DFT results

HfZrN2 (space group P3m1) | WC | electronic density of states near the Fermi level (within about 0.4 eV): 0.262 states/eV per atom
Cr3SiO8 (space group Pmmm), +0.8% uniaxial strain along [001] | DFT-PBEsol | electronic density of states near the Fermi level (within about 0.4 eV): 0.329 states/eV per atom | spin polarisation of the electronic states near the Fermi level: 98.16 % | maximum local spin moment: 2.110 Bohr magnetons
MgZn2-type HfAl₂, +1.6% biaxial strain in the (0001) plane, other dimensions held | r2SCAN+rVV10 | electronic density of states near the Fermi level (within about 0.4 eV): 0.332 states/eV per atom
Ta₃V₇Ge₆ (space group P6̄2m, hexagonal), +4.5% biaxial strain in the (10-10) plane | optB86b-vdW | electronic density of states near the Fermi level (within about 0.4 eV): 0.787 states/eV per atom
HfSi (space group P6₃/mmc, hexagonal), started as NiAs type | DFT-PBEsol | electronic density of states near the Fermi level (within about 0.4 eV): 0.334 states/eV per atom
Ti₃Mo₃Al₂C₄ (space group P3̄m1, trigonal) | TPSS (remark: doubtful: the average over energy may be far from the value at the Fermi level itself, and can even change the other way) | electronic density of states near the Fermi level (within about 0.4 eV): 0.449 states/eV per atom
WRuIr2O8 (space group Cmmm), +1% biaxial strain in the (010) plane | DFT-r2SCAN | electronic density of states near the Fermi level (within about 0.4 eV): 0.372 states/eV per atom
Ag₄In₇Sn (space group P4̄3m, cubic) | DFT-PBE | electronic density of states near the Fermi level (within about 0.4 eV): 0.397 states/eV per atom
Au₉Ag₂CuIn₃ (space group P3m1, trigonal), at 6 GPa | DFT-PBE | electronic density of states near the Fermi level (within about 0.4 eV): 0.314 states/eV per atom
Sn₃CGe₂ (space group Cm, monoclinic) | DFT-PBEsol | electronic density of states near the Fermi level (within about 0.4 eV): 0.179 states/eV per atom
Mo3ReS8 (space group P-6m2) | PBEsol+D3(BJ)-ATM | electronic density of states near the Fermi level (within about 0.4 eV): 0.243 states/eV per atom | maximum local spin moment: 0.000 Bohr magnetons
Cd₆S₃Se₂Te (space group P2/m, monoclinic) | DFT-PBEsol | electronic density of states near the Fermi level (within about 0.4 eV): 0.119 states/eV per atom
Ti2MgS4 (space group Fd-3m), at 9 GPa | DFT-PBE | electronic density of states near the Fermi level (within about 0.4 eV): 0.637 states/eV per atom
PdNi₇Ge₄Si₄ (space group Pm, monoclinic) | rVV10 | electronic density of states near the Fermi level (within about 0.4 eV): 0.316 states/eV per atom
NiGe₂ (space group Cmce, orthorhombic), +1% biaxial strain in the (001) plane | DFT-PBEsol | electronic density of states near the Fermi level (within about 0.4 eV): 0.376 states/eV per atom | avg. in-plane stress (+ = tension): 2.457 GPa
Pt₃Ni₃GeSi₅ (space group Pm, monoclinic), +3.6% shear strain between [010] and [001] | vdW-DF-cx (remark: doubtful) | electronic density of states near the Fermi level (within about 0.4 eV): 0.270 states/eV per atom
Zn₃Al₂Ge₃N₈ (space group Pm, monoclinic), -2.4% uniaxial strain along [100], other dimensions held | DFT-PBEsol | electronic density of states near the Fermi level (within about 0.4 eV): 0.142 states/eV per atom | ΔE vs. the undeformed cell: 6.008 meV/atom | σ (uniaxial, tension positive): -6.620 GPa
TaS (space group Pnma, orthorhombic) | revPBE | electronic density of states near the Fermi level (within about 0.4 eV): 0.571 states/eV per atom
TaNbC2 (space group P-6m2), P-6m2 order with 33% unlike pairs | DFT-r2SCAN (remark: doubtful) | electronic density of states near the Fermi level (within about 0.4 eV): 0.430 states/eV per atom
Mo6SnS8 (space group R-3) | DFT (LDA) (remark: doubtful) | electronic density of states near the Fermi level (within about 0.4 eV): 0.460 states/eV per atom
Al₃B₅N₈ (space group P3m1, trigonal), at 1 GPa | PBE+D3(BJ) | electronic density of states near the Fermi level (within about 0.4 eV): 0.184 states/eV per atom
TiNbO₄ (space group Pca2₁, orthorhombic) | DFT-PBEsol (remark: doubtful) | electronic density of states near the Fermi level (within about 0.4 eV): 0.528 states/eV per atom | spin polarisation of the electronic states near the Fermi level: 36.84 %
Ti2CdSi (space group P4/mmm) | DFT-PBE | electronic density of states near the Fermi level (within about 0.4 eV): 0.762 states/eV per atom
ordered TaMoS₂.₅Se₁.₅ (space group Pm, monoclinic), +0.5% biaxial strain in the (001) plane | DFT-PBE (remark: doubtful) | electronic density of states near the Fermi level (within about 0.4 eV): 0.452 states/eV per atom